| Compound | Space group | System | Theory | Net moment [μB/atom] |
|---|---|---|---|---|
| VCo | Pm-3m, cubic | uniaxial strain ∥ [111]: +1.5% | HSE06 | 1.01 |